## H-terminated Ge(111) (one H per surface Ge atom), etch step (*Ge)SiH3 + HF(g) → *GeH + SiH3F(g) (HF breaking the last Si-Ge back bond), lateral cell size: 1.25 nm²
r2SCAN+rVV10 results
Si-F distance at the transition state (a bond that the reaction forms): 1.94 Å
Ge-H distance at the transition state (a bond that the reaction forms): 1.82 Å
scissile F–H bond length in the transition structure: 1.21 Å
scissile Si–Ge bond length in the transition structure: 2.68 Å
lower limit on the imaginary-mode frequency ν_i at the saddle point: 966 cm^-1

## amorphous InZnO_x (In/Zn = 5/1), In atom (bonded to 4 O; to 5 O without the defect; 2.41 Å from the defect) at an O vacancy (charge +2; the missing O was bonded to 2 In and 2 Zn; nearest metals Zn at 2.3 Å, In at 2.4 Å, In at 2.4 Å, Zn at 2.7 Å and In at 3.8 Å)
LAK on r2SCAN geometries results
remark: such values missed their lab check, which had only other elements; a learned potential made the glass
quadrupole coupling constant C_Q of ¹¹⁵In: 162 MHz

## a-In–Ga–Zn–O with cation ratio In:Ga:Zn = 1:3:2, Zn atom (with a share of the trapped electrons; neighbours O at 1.94 and 1.97 Å; nearest metal Ga at 2.49 Å; 1.16 Å from the defect) at an O vacancy with one H 3.6 Å away (charge -1; as H on metal; the missing O was bonded to 1 Ga and 3 Zn; the metals nearest to the vacant site are Zn at 1.2 Å, Ga at 1.6 Å, Zn at 2.4 Å, Ga at 3.0 Å and Ga at 3.5 Å)
DFT-r2SCAN results
remark: not checked against measurements; a learned potential made the glass; metals trap two of the electrons, and in HSE06 such forms are almost never as stable as charge +1; without the cell's charged background, about 0.2 eV higher per unit of positive charge; with the core hole its sign may differ
initial-state zinc 1s core-electron binding energy minus its mean value in the film without defects: 1.09 eV
Zn 1s binding energy shift in the initial-state approximation, relative to the same atom without the defect: 0.43 eV

## Ni(CH2CHCH2)2 adsorbed on Ni-terminated δ-Ni2Si(100) (axes b < a < c) precovered with 6.7 CH3 per nm², 1.05 nm² cell
RPBE//rev-vdW-DF2 results
remark: the same calculation in rev-vdW-DF2 missed its lab check on clean surfaces
adsorbate binding energy (negative = attractive): 0.28 eV

## elementary step HCOOH* ⟶ CHOH* + O* on an Ir(111) surface precovered with hexafluoroacetylacetonate at 1.9 nm⁻², 1.61 nm² cell, hfac: hexafluoroacetylacetonate
rev-vdW-DF2 results
remark: this method missed its lab check on clean surfaces' barriers; the clean surface's cell may differ in width
change in apparent activation energy relative to the clean surface, both measured from the gas phase: 0.02 eV

## bare Pnma-NiSi(010) (shortest cell edge along b), surface Si atom (bonded to 4 Ni and Si, and to S of the adsorbate; level with the adsorbate-free surface's top heavy atom) beside reacted BuSH (split into C4H9S (on Si) and H (on Si)), 0.89 nm⁻² coverage
r2SCAN+rVV10 results
remark: the thin slab distorts; the surface is metastable, as it has a lower form; other products may be lower
minimum bond distance r_min(Si–Ni): 2.25 Å
maximum Si–Ni bond length: 2.37 Å
r(Si-Si): 2.47 Å
surface–adsorbate Si–S bond length: 2.30 Å

## CH3CHCH2N(CH3)CH3* dissociating to CH3N(CH3)CH2CHCH2* + H* on Al/Cu-terminated θ-CuAl2(101)
optB88-vdW//rev-vdW-DF2 results
remark: not checked against measurements
ΔE_r (each adsorbed species calculated separately): 0.33 eV

## bare Pt(111), surface Pt atom (bonded to 9 Pt, and to Xe of the adsorbate; level with the adsorbate-free surface's top heavy atom) beside reacted XeF2 (split into Xe (on Pt) and 2 × F (on Pt)), coverage 0.94 per nm²
r2SCAN ΔSCF on r2SCAN+rVV10 geometries results
remark: its lab check passed, but had no case like this; other products may be lower
Pt 4f7/2 core-level binding energy relative to E_F (calibrated against one experimental peak): 70.75 eV
binding energy offset of the platinum 4f7/2 photoemission peak from the substrate's own peak: -0.31 eV
ΔBE_initial(Pt 4f7/2) vs. substrate peak: -0.40 eV
final-state contribution to the Pt 4f7/2 core-level shift relative to the substrate peak: 0.09 eV

## non-crystalline CaMgSi2O6, one H2O molecule, single-cell bottleneck, center-to-nearest-atom distance 1.93 Å in the pristine glass, closest approach 1.53 Å between H and O
r2SCAN on r2SCAN+rVV10 geometries results
remark: not checked against measurements; a learned potential made the glass; bonds of the glass change; for the intact gas, which may also react with the glass; a lower path may be missing
overall permeation barrier along the optimal minimum-energy path (MEP) through the glass, referenced to the isolated gas species: 0.45 eV
diffusion energy barrier ΔE_diff (top of the easiest pathway through the glass, with the lowest-energy site as zero): 1.55 eV

## fluorinated α-Al2O3(0001), with 5.1 terminal F and 5.1 bridging F per nm², etch step *AlF2 + *O + HF(g) + H2O(g) → *AlF2-F + *O-H + H2O(g) (HF splitting its H-F bond over AlF2 and O, with H2O as the proton's relay), 1.37 nm² cell
RPBE//r2SCAN+rVV10 results
remark: not checked against measurements; a better way to the gas may need less; other bonds change too; the product isn't quite the equation's
desorption energy E_des of the volatile product: 0.55 eV

## amorphous In-Ga-Zn oxide (In:Ga:Zn = 2:1:3), Zn atom (bonded to 4 O at 1.93 to 2.05 Å), defect-free, quenched sample 5
LAK on r2SCAN geometries results
remark: such values missed their lab check; a learned potential made the glass
electric quadrupole interaction constant C_Q(⁶⁷Zn): 21.3 MHz

## an O vacancy with added N near the interface of Al2SiO5 on GaN(0001), 0.8 Å into the amorphous Al2SiO5 from interface 1, the Ga face, (0001), of GaN against Al2SiO5
DFT-r2SCAN results
remark: one site in one model; a lower structure may be missing; not checked against measurements
E_pass (vs. N2 molecules, E_F at GaN midgap, exothermic if negative): 1.29 eV
passivation energy using NH3, liberating 3/2 H2, negative when exothermic, with E_F at gap centre of GaN: 2.28 eV

## grain boundary diffusion of Cu along the Σ7 (321)[-111] symmetric tilt boundary in fcc Rh
DFT-r2SCAN results
remark: this method missed its lab check
activation energy Q for diffusion parallel to [-111], incl. any defect formation: 1.90 eV
activation energy Q for diffusion parallel to [1-45], incl. any defect formation: 1.92 eV

## non-crystalline La2O3, reaction La-O + CH3OH → La-OCH3 + H-O of one molecule with one La-O bond, lowest among the bonds of this kind examined
r2SCAN+rVV10 results
remark: this method missed its lab check on reaction energies; a learned potential made the glass; the search is unsure in glasses with a metal; may be too high, as the bonds picked for it gave no value; the attacked bond doesn't fully break
reaction energy ΔE referenced to the isolated molecule and the bare glass, negative if favorable: -1.03 eV

## a-In–Ga–Zn–O with cation ratio In:Ga:Zn = 3:1:1, O atom (bonded to 3 In and 1 Zn at 1.93 to 2.20 Å), defect-free, melt-quenched sample 6
r2SCAN with semicore states results
remark: such values missed their lab check; a learned potential made the glass
oxygen-17 quadrupolar coupling C_Q: 2.45 MHz

## AlN, missing N atom complexed with Si incorporated on the Al sublattice, M_tot = 1 μ_B at q = +3, M_tot = 0 μ_B at q = +2, metastable state at q = +3
HISS results
remark: one charge is never the lowest (negative U); the pair isn't bound at some charges
offset ΔQ of the potential energy curve minima for charge states +3 and +2: 2.69 amu^½ Å
peak atomic displacement for the +3/+2 charge-state pair: 0.38 Å